Calculated properties

compound & symmetry & case & functional & result & experimental value \\
\hline
CuAu-ordered GaAlAs2 & P-4m2 & - & HSE06 & theoretical least direct gap 1.97 eV & - \\
vacancy-ordered double perovskite K2TiCl6 & Fm-3m & - & r2SCAN+rVV10 & formation energy -2.15 eV per atom & formation enthalpy -1747 kJ/mol, or -2.012 eV/atom \\
h⁺ in SnO$_{2}$ (rutile) at +1.3% and +1.3% strain & - & - & HSE with exact exchange tuned to Koopmans' condition for each design & self-trapping energy 0.306 eV; hopping barrier 0.335 eV; optical depth 1.70 eV; energy left once the hole has gone 0.000 eV & - \\
ReRh & Pmma & (011) surface & r2SCAN & surface energy 3.18 J/m² & - \\
3C-SiC:ClV⁺ (2.7% C-13, 7% Si-29) with strain (%) = (0, 0, +1) & - & - & VASP (PBE) and PyCCE & contact coupling a of ¹³C at C1 36.1 MHz; nuclear memories per centre 0.942; Ramsey time T2* 0.991 µs; Hahn-echo time T2 0.964 ms & - \\
monoclinic TiIn$_{2}$O$_{5}$ & C2/m & - & r2SCAN & magnetic moment 0.00 μB per atom & - \\
Zr2Al6H & P4/mmm & - & r2SCAN & magnetic moment 0.00 μB per atom & - \\
cubic CaSiO$_{3}$ perovskite & - & - & r2SCAN+rVV10 & hole self-trapping energy 0.20 eV; depth of the self-trapped hole's level 1.26 eV & - \\
GaN: GaN with 1 C, 1 Mg and 1 H added, and 2 Ga removed, in charge state +1, structure 476e0f & - & - & our DFT code (PBEsol) & energy from the start -2.02 eV & - \\
Ti2SnH3 & P4/nmm & - & r2SCAN & density 5.34 g/cm³; energy above competing phases 76 meV/atom; cohesive energy 3.67 eV/atom; states at Fermi level 0.43 per eV per atom & - \\
tetragonal AlGdSi & I4$_{1}$md & - & r2SCAN & volume 20.6 Å³ per atom & - \\
wolframite-type TaInO$_{4}$ & - & - & r2SCAN+rVV10 & theoretical band gap 4.29 eV & - \\